Relaxed structures from a DFT study of one Ni atom on free-standing pristine monolayer 1T-HfSe2

They can include metastable forms and reference structures, such as a clean host or a free molecule. Learned potentials proposed many of the starting structures, and made any amorphous part.

A slab (16 Hf and 32 Se atoms), relaxed in r2SCAN+rVV10:
48
Lattice="15.019 0 0 -7.5095 13.0068 0 0 0 17" pbc="T T F"
Se 0.954 2.722 6.945
Se 4.709 2.723 6.944
Se 8.464 2.722 6.944
Se 12.219 2.723 6.945
Se -0.924 5.976 6.945
Se 2.83 5.973 6.944
Se 6.585 5.977 6.944
Se 10.34 5.973 6.944
Se -2.802 9.226 6.946
Se 0.956 9.227 6.945
Se 4.709 9.225 6.945
Se 8.465 9.227 6.946
Se -4.679 12.48 6.946
Se -0.925 12.476 6.944
Se 2.83 12.48 6.945
Se 6.585 12.476 6.945
Hf -0.924 1.645 8.499
Hf 2.828 1.635 8.501
Hf 6.585 1.642 8.498
Hf 10.339 1.635 8.501
Hf -2.802 4.89 8.5
Hf 0.959 4.893 8.5
Hf 4.708 4.888 8.498
Hf 8.467 4.891 8.498
Hf -4.679 8.146 8.501
Hf -0.926 8.139 8.499
Hf 2.832 8.147 8.501
Hf 6.584 8.139 8.501
Hf -6.555 11.393 8.501
Hf -2.796 11.395 8.501
Hf 0.954 11.393 8.501
Hf 4.714 11.396 8.5
Se 0.955 0.556 10.056
Se 4.709 0.555 10.056
Se 8.464 0.556 10.055
Se 12.218 0.554 10.055
Se -0.925 3.805 10.055
Se 2.831 3.809 10.055
Se 6.585 3.805 10.053
Se 10.339 3.809 10.055
Se -2.799 7.059 10.056
Se 0.953 7.058 10.056
Se 4.71 7.058 10.056
Se 8.463 7.057 10.056
Se -4.68 10.309 10.056
Se -0.924 10.312 10.056
Se 2.83 10.309 10.056
Se 6.585 10.312 10.056
